DFT results

Within LAK + Landauer transport, W at the Σ5 (310)[001] symmetric tilt grain boundary in fcc Rh (substituting for Rh, 4.38 solute atoms per nm²) (remark: the same calculation in r2SCAN missed its lab check on pure metals' clean boundaries; may not be converged) is found to have a ΔRA relative to the clean boundary of 0.145 fΩ m², a resistance-area product of 0.647 fΩ m², a mean electron reflection probability of 60.6 % and an areal Landauer conductance of 0.9375 ×10¹⁵ S/m².
the reaction Mo(PhEt)2(g) + 16 H2O2(g) → Mo(s) + 16 CO2(g) + 26 H2(g) (PhEt: ethylbenzene) was studied in CCSD(T) with measured sublimation enthalpies, where its 298 K reaction enthalpy equals -44.41 eV.
gaseous HfH2Cl2 (name: dichlorodihydridohafnium) was studied in r²SCAN-D4//ωB97X-D3(BJ) (remark: not checked against measurements), where its vertical IP equals 10.79 eV, its adiabatic IP (cation undergoes rearrangement) equals 8.99 eV, its vertical EA equals 0.71 eV, its electron affinity (adiabatic) equals 0.93 eV and its vertical detachment energy of the anion equals 1.54 eV.
β1-NiZn (P4/mmm) (r2SCAN structure) was studied in r²SCAN + Boltzmann transport with a constant mean free path (remark: this method missed its lab check; the bands' parts of the mean Hall coefficient nearly cancel, so unequal scattering could change even its sign; so anisotropic that a polycrystal's value can lie far from the mean), where its ordinary low-field Hall coefficient R_H for B ∥ a at 295 K (negative for electrons) equals -0.283 ×10⁻¹⁰ m³/C, its normal Hall coefficient at 295 K in a weak magnetic field parallel to c (negative for n-type conduction) equals 1.09 ×10⁻¹⁰ m³/C and its orientationally averaged weak-field ordinary Hall coefficient at 295 K equals 0.175 ×10⁻¹⁰ m³/C.
Within PBEsol, In migration by the vacancy mechanism in α-Ti (P63/mmc) (path: the lowest for long-range travel within one plane, on Ti's site, paired with a vacancy of Ti) (remark: a rival form or path lies close; this method missed its lab check) is found to have a pressure derivative of the migration barrier, dE_m/dP of -2.0 Å^3, a strain derivative of the migration barrier for biaxial strain in the (001) plane (tensile positive) of 20 meV/%, a minimum strain derivative of the migration barrier over orientations, uniaxial stress along [100] (tensile strain positive) of -38 meV/% and a highest change in migration barrier per unit tensile strain over all orientations, uniaxial stress along [100] of 68 meV/%.
interstitial C at the coincidence interface of tetragonal MoSi2(110) with two sheets of graphene (one solute atom per 0.71 nm², matched at 4:13 surface cells, rotated by 13.9°, graphene strained by 2.1% and 1.8%) was studied in r²SCAN+rVV10 (remark: the same calculation in r2SCAN missed its lab check; an idealized interface, with no sites tried inside the graphene; may not be fully relaxed), where its Rice-Wang change in work of separation per solute atom, solute on the MoSi₂ fracture surface (negative if embrittling) equals -0.25 eV and its shift in the work of separation per unit interface area due to segregation, for cleavage leaving the solute on MoSi₂ equals -0.06 J/m².
Within RPBE//r²SCAN+rVV10, the reaction Ru(cymene)(chd) → Ru(cymene)* + chd* (with further changes of bonds; Ru(cymene)(chd) = (1,3-cyclohexadiene)(p-cymene)ruthenium) on bare C54 TiSi₂(001) surface (simulation cell cross-section 1.57 nm²) (remark: r2SCAN+rVV10 missed its lab check on barriers; a higher saddle may lie on the way; the adsorbed molecule has a nearly broken bond; the slab has a lower form) is found to have a barrier height measured from the adsorbed state of 0.03 eV.
the gas-phase reaction CH3C(NH)NH2 → CH2C(NH)NH2 + H was studied in a collision-limit estimate on ωB97M(2)//PBE0-D3(BJ) with Lindemann falloff (remark: not checked against measurements), where its log10(k_max / s⁻¹) at 300 °C in 100 Pa N₂, with k_max an upper bound on the rate constant equals -20.1.
the gas-phase dissociation MgCl(OH) → Mg(OH) + Cl was studied in PBE0-D3(BJ)//ωB97X-D3(BJ) (remark: not checked against measurements), where its dissociation energy at 0 K equals 4.66 eV.
A surface Ni atom (bonded to 6 Si, and to Zn of the adsorbate; 1.4 Å below the adsorbate-free surface's top heavy atom) beside reacted ZnEt2 (split into C2H5Zn (on Ni and Si) and C2H5 (on Si)) on clean NiSi(010) surface (indexed in Pnma with b as the shortest axis) (surface coverage 0.44 nm⁻²) was studied in RPBE ΔSCF on r²SCAN+rVV10 geometries (remark: its lab check passed, but had no case like this; the thin slab distorts; the surface is metastable, as it has a lower form; other products may be lower), where its Ni 2p3/2 CLS relative to the substrate component equals -0.28 eV.
A F_O-N_O pair in monoclinic ZnGaInO₄ (P2/m) (Ga and Zn ordered in rows, charge +1, spin 1/2, on the O site with 2 Ga and 2 Zn at a mean 2.03 Å and the O site with 3 In and 1 Zn at a mean 2.12 Å, about Cs symmetry, nucleus: N with 2 Ga at 1.92 Å and 1 Zn at 1.95 Å, part of the defect and with the most spin) was studied in PBEsol on HSE06 geometries, where its a_iso(¹⁴N) equals 24.7 MHz, its dipolar hyperfine coupling T of ¹⁴N (A∥ = A_iso + 2T) equals 35.1 MHz, its ¹⁴N nuclear quadrupole coupling constant equals 3.76 MHz and its Voronoi spin population of the atom equals 0.757 electrons.
Within transition-state theory on ωB97M-V//r²SCAN+rVV10, the reaction O-H* + Hf(MeCp)2Me2 → O-Hf(MeCp)2Me* + CH4 (Hf(MeCp)2Me2 = dimethylbis(methylcyclopentadienyl)hafnium) at a full inhibitor layer of (dimethylamino)trimethylsilane (bound by SiMe3(NMe2) + H* → SiC3H9* + C2H7N; 2.5 per nm²), less one molecule per cell, on amorphous HfO2 with 6.7 OH per nm² (1.19 nm² cell, gas at 10 Pa) (remark: not checked against measurements; one patch of a glass that a learned potential made; other bonds change too; with estimated vibrations) is found to have a log10 of the reverse rate constant in s⁻¹ at 250 °C of -17.8, a −k_B d ln k_des/d(1/T) of the gaseous product at 250 °C of 0.08 eV and a lg(k_des/s⁻¹) for gaseous product desorption, T = 250 °C of 12.2.
Within r2SCAN, the 48 In atoms in In-Zn-O in the amorphous phase (In:Zn at. ratio 2:1) (defect-free quenched configuration #1) (remark: such values missed their lab check, which had only other elements; a learned potential made the glass) is found to have an all-site mean magnitude of C_Q (e²qQ/h) for ¹¹⁵In of 221 MHz, a mean absolute ¹¹⁵In C_Q of the 3 InO4 sites of 274 MHz, a mean absolute ¹¹⁵In C_Q of the 19 InO5 sites of 246 MHz and a mean absolute ¹¹⁵In C_Q of the 26 InO6 sites of 198 MHz.
Within DD-PBE0, oxygen vacancy in amorphous indium–gallium oxide (In:Ga atomic ratio 1:5) (180-atom supercell, sample 8, E_F at the CBM, referenced to ½O₂) (remark: a learned potential made the glass; not checked against measurements) is found to have an E_form (q = +2, most stable site) of 3.61 eV and an E_form (q = 0, most stable site) of 2.84 eV.
Within ωB97X-D3(BJ), gaseous W(NH2)F5 is found to have a magnitude of the dipole moment of 3.95 D.
Within PBEsol, the band of the N-C stretch of CH3 bonded to N (mixed with the N-C stretch of CH2 bonded to C and N; skeletal bend at Hf bonded to five N; the highest in wavenumber of 3 such; one mode per cell) at the reacting site after the step N-H* + Hf(NEtMe)4 → N-Hf(NEtMe)3* + HNEtMe on AlN(101̄0) with 1 ML NH₂ atop surface Al and 1 ML H atop surface N (one per site) (supercell cross-section 0.9 nm²) (remark: not checked against measurements; the product may have lower forms) is found to have a surface-normal component of the infrared intensity per cell of 1.9 km/mol.
dissociative electron capture by gaseous MnOF to give MnO + F⁻ was studied in ωB97M-V//ωB97X-D3(BJ) (remark: not checked against measurements; spin-contaminated), where its reaction threshold energy from thermochemistry at 0 K equals 1.60 eV.
Within r2SCAN, Mo on Ge's site in diamond-cubic Ge (Fd-3m) (neutral, 2 unpaired electrons) is found to have a radial distance R of the 4 nearest Ge atoms from Mo of 2.49 Å and a k_stretch(Mo–Ge) for the 4 nearest Ge atoms of 8.8 eV/Å².
Within r2SCAN, Si-doped Σ5 (310)[001] symmetric tilt grain boundary of bcc W (lowest-energy interstitial site, one solute atom per 0.79 nm²) (remark: this method missed its lab check) is found to have a segregation energy relative to a substitutional site in bulk W (negative = favorable segregation) of -1.14 eV.
Within ωB97M-V/SMD//B3LYP-D4 with 12 explicit outer waters, aqueous [Cu(CH2N5)(OH)(H2O)3] (square pyramidal, doublet, ligand bound by 1 ring N; ligand, in any protonation state: 5-aminotetrazolate) is found to have a total outer-water charge (IAO) of -0.10 e.
The reaction MoO2(acac)* + H2 → MoHO2* + Hacac on β-Si3N4(0001) with 6.0 OH and 6.0 NH per nm², carrying the product of O-H* + MoO2(acac)2 → O-MoO2(acac)* + Hacac (surface cell area 1.50 nm², p = 10 Pa) was studied in transition-state theory on rev-vdW-DF2//r²SCAN+rVV10 (remark: not checked against measurements; the slab has a lower form), where its Arrhenius activation energy for reaction from the adsorbed state (250 °C) equals 1.22 eV, its log10 of the rate constant from the adsorbed state in s⁻¹ at 250 °C equals -2.1, its log10 of the reverse rate constant in s⁻¹ at 250 °C equals 10.9, its −k_B d ln k_des/d(1/T) of the gaseous product at 250 °C equals 0.68 eV, its lg(k_des/s⁻¹) for gaseous product desorption, T = 250 °C equals 11.6 and its decadic logarithm of the reaction probability per incident molecule at 250 °C equals -14.8.
Within HSE06-D3//r²SCAN+rVV10, NMe3 adsorbed on bare monoclinic WO3(001) (not dissociated, surface concentration 0.92E14 cm-2) is found to have an electronic adsorption energy ΔE_ads, exothermic negative of -1.16 eV.
Within ωB97M-V//r²SCAN+rVV10, the reaction O-GaMe2* + O → O-GaMe(CH2)* + OH (hydrogen abstraction by a radical; following O-H* + GaMe3 → O-GaMe2* + CH4; the grafted Ga is bonded to one O and one OH of the surface) on (010)-oriented β-Ga₂O₃ with a hydroxylated surface, 5.8 terminal and 5.8 bridge-bonded OH per nm² (periodic surface cell, 1.37 nm²) (remark: not checked against measurements; a spin crossing wasn't calculated) is found to have a ΔE‡ (from the adsorbed state) of 0.44 eV and an energy of the transition state above the separated reactants of 0.18 eV.
interstitial O at the asymmetric 52.2° grain boundary (3 -4 0)/(2 -11 10) (Σ75) in CsCl-type RuAl (site ranked 3 of 127 from the most stable by a learned potential, 0.75 solute atoms per nm²) was studied in RPBE (remark: not checked against measurements), where its energy of segregation from the most favourable site in bulk RuAl (negative if exothermic) equals -1.75 eV.